Computed values

Within PBE0-D3(BJ)//ωB97X-D3(BJ), the gas-phase dissociative ionization e⁻ + Ni(OH)(acac) → Ni(OH) + acac⁺ (rearranged) + 2 e⁻ (acac: acetylacetonato) (remark: not checked against measurements) is found to have a thermochemical onset at 0 K of 12.56 eV.

Within PBE0-D3(BJ)//ωB97X-D3(BJ), the gas-phase formation of SiH2ClSiCl3 and SiCl4 from SiH2Cl2 and Si2Cl6 by silylation (remark: not checked against measurements) is found to have a ΔH of reaction at 298 K of 7.1 kJ/mol.

Within r²SCAN, an O atom (bonded to 1 In, 1 Ga and 1 Zn; 3.03 Å from the defect) at an O vacancy holding one H (charge -1; as H on metal; the missing O was bonded to 2 In, 1 Ga and 1 Zn; nearest metals In at 2.1 Å, Ga at 2.1 Å, Zn at 2.2 Å, In at 2.3 Å and Zn at 3.3 Å) in amorphous InGaZnO4 (remark: not checked against measurements; a learned potential made the glass; it may ionize in a larger cell; metals trap two of the electrons, and in HSE06 such forms are almost never as stable as charge +1; without the cell's charged background, about 0.2 eV higher per unit of positive charge; with the core hole its sign may differ) is found to have an initial-state O 1s core-level shift (CLS) from the mean O binding energy in the defect-free film of -0.46 eV and an initial-state contribution to the O 1s binding energy shift, referenced to the same atom with no defect present of 0.21 eV.

Within r²SCAN+rVV10, the reaction [C5H7O2]* + AlMe2(OiPr) → Me* + [C5H7O2]AlMe(OiPr)* (AlMe2(OiPr) = isopropoxodimethylaluminium) at a full inhibitor layer of acetylacetone (enol) (bound by Hacac → C5H7O2* + ½ H2; 2.7 per nm²) on clean Cu(111) (simulation cell cross-section 1.48 nm²) (remark: not checked against measurements; a product has no bond to the surface, and might desorb) is found to have a ΔE_rxn (separated reactants → adsorbed products) of -2.42 eV.

Within r²SCAN+SOC + Boltzmann transport with a constant mean free path, the yttrium iridium boride YIr3B2 (P6/mmm, #191) (r2SCAN lattice parameters and atomic positions) (remark: not checked against measurements) is found to have a transverse ordinary magnetoresistance Δρ/ρ_0 (three-axis mean, B × mean free path = 100 T·nm) of 1.7 %, a transverse ordinary magnetoresistance Δρ/ρ_0 (three-axis mean, B × mean free path = 1000 T·nm) of 46 %, a longitudinal orbital MR ratio [ρ(B) − ρ(0)]/ρ(0) at Bℓ = 100 T nm, three-axis mean of 0.72 % and a longitudinal orbital MR ratio [ρ(B) − ρ(0)]/ρ(0) at Bℓ = 1000 T nm, three-axis mean of 13 %.

perovskite-type SrTiO3 (I4cm film in (001) orientation, strained -3% along both in-plane directions, a ≤ b in the pseudocubic basis) was studied in PBEsol (remark: the same calculation in r2SCAN+rVV10 missed its lab check; the cell is polar, so this may be a frozen ferroelectric's response; r2SCAN+rVV10 missed a lab check of how strain shifts anatase's soft mode; omits the quantum motion that keeps real SrTiO3 non-polar), where its soft-mode frequency (E ∥ a) equals 107 cm⁻¹, its soft phonon frequency for polarization along b equals 107 cm⁻¹, its soft-mode frequency along the c axis equals 154 cm⁻¹, its fractional soft-mode contribution to ε_ion along a equals 0.14, its soft-mode fraction of the ionic dielectric constant along b equals 0.14 and its relative weight of the soft mode in the phonon part of the permittivity (E ∥ c) equals 0.37.

Within optB88-vdW//rev-vdW-DF2, the elementary step AlH(CH3)* + * → AlH* + CH3* on Al-terminated Al3Ti(110) (remark: this method puts whole depositions too far uphill) is found to have a reaction energy for separately adsorbed reactants and products of 0.52 eV.

A free-standing 1.11 nm thick (0001) film of molybdenum phosphide (MoP) (P-6m2, #187) (7 atomic planes, top and bottom surfaces terminated by molybdenum) was studied in r²SCAN, where its separation of atomic planes 1 and 2 from the top after relaxation equals 1.405 Å, its separation of atomic planes 2 and 3 from the top after relaxation equals 1.682 Å and its separation of atomic planes 3 and 4 from the top after relaxation equals 1.597 Å.

A H-for-O substitution in monoclinic hafnium oxide (P2_1/c, #14) (O site with CN = 3, charge q = -1, H off-site in the optimized geometry) was studied in PBEsol (remark: rough, as an atom is too loosely held to be harmonic), where its longitudinal spring constant between hydrogen and its 4th nearest oxygen atom among the neighbors of its relaxed and initial positions equals 0.7 eV/Å².

Within RPBE//rev-vdW-DF2, the elementary step RuH(PF3)2* + * → RuH(PF3)* + PF3* on Al-terminated RuAl(100) (remark: this method puts whole depositions too far uphill; an adsorbate has partly split) is found to have a reaction energy for separately adsorbed reactants and products of 0.30 eV.

A Zn atom (neighbours O at 1.92, 1.98, 2.01 and 2.49 Å; H at 1.68 Å; nearest metal Ga at 2.87 Å; 1.68 Å from the defect) at interstitial H (charge -1; as H on metal; nearest metals Zn at 1.7 Å, Ga at 1.7 Å, Ga at 3.1 Å, Ga at 3.4 Å and Zn at 3.5 Å) in amorphous mixed oxide of indium, gallium and zinc in the atomic proportions 2:2:1 was studied in r²SCAN (remark: not checked against measurements; a learned potential made the glass; usually not the lowest form at this charge; without the cell's charged background, about 0.2 eV higher per unit of positive charge; with the core hole its sign may differ), where its initial-state Zn 1s core-level shift (CLS) from the mean Zn binding energy in the defect-free film equals 0.16 eV and its initial-state contribution to the Zn 1s binding energy shift, referenced to the same atom with no defect present equals 0.50 eV.

Within r²SCAN+rVV10, atomic H adsorbed on Si(100)-(2×1), with one OH and one H on each dimer, and every OH on the same side of the row (θ = 0.85 nm⁻²) (remark: a bond of the surface opens) is found to have an adsorption-induced deformation energy of the surface of 2.21 eV, an interaction term of the adsorption energy, with adsorbate and surface in their deformed geometries of -3.51 eV, a nonlocal vdW term of the adsorption energy of -0.05 eV, a zero-point vibrational energy difference upon adsorption of 0.19 eV and a highest harmonic wavenumber of the adsorbate of 2123 cm⁻¹.